Relaxed structures from a DFT study of Ta on Hf's site next to interstitial H in HfO2 (Pca21)

They can include metastable forms, forms that only their symmetry keeps from distorting, and reference structures, such as a clean host or a free molecule. Many lattices were held, and may come from another functional. Learned potentials proposed many of the starting structures, and made any amorphous part.

A supercell with the defect (1 H, 47 Hf, 96 O and 1 Ta atoms, charge -1, net moment 1 μB), relaxed in HSE06:
145
Lattice="-5.2461 -10.0602 5.0588 -5.2461 5.0301 -10.1176 5.2461 -5.0301 -10.1176" pbc="T T T"
Hf -0.171 -1.164 -17.723
O -1.41 -4.855 -16.433
O -1.393 0.201 -16.427
O -0.676 -2.157 -15.856
O -3.323 -2.89 -15.832
Hf -2.446 -6.218 -15.163
Hf 0.188 -3.853 -15.177
Hf -2.428 -1.177 -15.183
O -3.837 -5.231 -13.905
O -1.212 -4.837 -13.916
O -3.82 -0.196 -13.921
O -1.213 0.188 -13.903
O -4.541 -7.89 -13.362
O -1.914 -7.21 -13.375
O 0.723 -2.857 -13.372
O -1.918 -2.17 -13.356
O -4.551 -2.876 -13.345
Hf -2.813 1.171 -12.652
Hf -2.79 -8.88 -12.629
Hf -5.426 -6.215 -12.636
Hf -0.168 -6.19 -12.649
Hf -2.802 -3.861 -12.647
Hf 2.439 -3.891 -12.625
Hf -0.177 -1.188 -12.639
O 1.149 -5.148 -11.477
O -4.023 -10.252 -11.39
O -1.412 -9.869 -11.375
O -4.041 -5.22 -11.376
O 3.875 -4.95 -11.36
O -1.441 -4.852 -11.383
O -4.066 -0.147 -11.391
O -1.43 0.19 -11.385
O -3.333 -7.891 -10.835
O -5.941 -7.198 -10.818
O -0.715 -7.198 -10.836
O -3.338 -2.851 -10.846
O 1.932 -2.862 -10.839
O -5.961 -2.204 -10.813
O -0.7 -2.183 -10.841
O -3.397 2.209 -10.817
Hf -2.449 -11.241 -10.107
Hf -5.076 -8.901 -10.114
Hf 0.16 -8.867 -10.085
Hf -2.453 -6.205 -10.111
Hf -5.075 -3.867 -10.109
Hf 0.194 -3.898 -10.136
Hf -2.451 -1.178 -10.121
Hf -5.108 1.21 -10.103
Ta 3.077 -6.351 -9.973
H -5.65 3.527 -9.584
O -3.839 -10.246 -8.856
O 1.427 -5.289 -8.909
O -1.208 -4.847 -8.856
O -3.852 -0.199 -8.88
O -1.212 0.184 -8.872
O -1.225 -9.878 -8.848
O -3.834 -5.223 -8.841
O -6.459 -4.847 -8.848
O 3.971 -4.717 -8.797
O -6.492 0.22 -8.839
O -1.919 -12.237 -8.296
O -4.539 -7.888 -8.299
O -7.158 -7.199 -8.297
O -1.914 -7.208 -8.313
O -4.542 -2.861 -8.309
O 0.713 -2.879 -8.335
O -7.164 -2.172 -8.284
O -1.921 -2.168 -8.32
O 0.673 -7.939 -8.239
O -4.552 2.11 -8.232
O 3.236 -7.119 -8.073
Hf -0.189 -11.249 -7.583
Hf -2.802 -8.885 -7.578
Hf -5.419 -6.2 -7.576
Hf -0.161 -6.208 -7.597
Hf -8.046 -3.871 -7.58
Hf -2.796 -3.857 -7.585
Hf 2.432 -3.881 -7.614
Hf -5.421 -1.172 -7.589
Hf -0.161 -1.186 -7.612
Hf -2.794 1.179 -7.605
Hf 2.417 -8.916 -7.537
O -4.03 -0.181 -6.358
O -1.385 0.206 -6.355
O 1.208 -10.261 -6.31
O -4.042 -10.24 -6.327
O -1.414 -9.887 -6.318
O -9.289 -5.251 -6.347
O -4.034 -5.216 -6.302
O 1.219 -5.221 -6.341
O -6.651 -4.838 -6.317
O -1.41 -4.843 -6.319
O -0.708 -12.264 -5.778
O -3.327 -7.876 -5.774
O -5.971 -7.21 -5.784
O -0.699 -7.197 -5.768
O -8.578 -2.878 -5.776
O 1.924 -2.863 -5.802
O -3.338 -2.842 -5.819
O -5.937 -2.17 -5.759
O -0.696 -2.174 -5.84
O -3.298 2.155 -5.773
Hf 0.176 -13.948 -5.053
Hf -5.07 -8.88 -5.057
Hf -7.68 -6.192 -5.052
Hf 0.181 -3.855 -5.071
Hf -2.455 -1.151 -5.129
Hf -2.445 -11.249 -5.046
Hf 0.165 -8.88 -5.041
Hf -2.443 -6.186 -5.026
Hf -5.029 -3.84 -5.012
O -3.839 -10.242 -3.81
O -1.212 -9.876 -3.792
O -9.056 -5.192 -3.796
O -3.778 -5.173 -3.755
O -6.428 -4.842 -3.787
O -1.168 -4.832 -3.765
O -3.827 -0.186 -3.843
O -1.22 0.215 -3.813
O -1.917 -2.163 -3.44
O -4.536 -7.871 -3.257
O -1.908 -7.216 -3.255
O 0.76 -2.827 -3.339
O -1.938 -12.197 -3.222
O -7.158 -7.189 -3.249
O -4.498 -2.843 -3.198
Hf -0.19 -1.176 -2.617
Hf -2.794 -8.897 -2.534
Hf -5.384 -6.169 -2.508
Hf -0.18 -6.218 -2.504
Hf -2.68 -3.739 -2.422
O -4.031 -10.248 -1.286
O -1.42 -9.879 -1.262
O -4.042 -5.156 -1.235
O -1.454 -4.967 -1.243
O -0.926 -2.519 -1.217
O -3.341 -7.882 -0.744
O -5.935 -7.182 -0.712
O -3.33 -2.792 -0.599
Hf -2.45 -11.255 -0.002
Hf -5.07 -8.881 -0.017
Hf -2.478 -6.223 0.028
O -3.831 -10.233 1.233
O -3.858 -5.238 1.285
O -4.532 -7.891 1.801
